initially bare α-Al2O3(0001), after adsorbing 15.3 HCl per nm², 1.37 nm² cell
functional: r²SCAN+rVV10
remark: a rebuilt layer, which a real surface needn't reach; from a provisional projection
mean H-O ICOHP (added H bonded to 1 O): -8.92 eV
mean H-O bond order ICOBI (added H bonded to 1 O): 0.72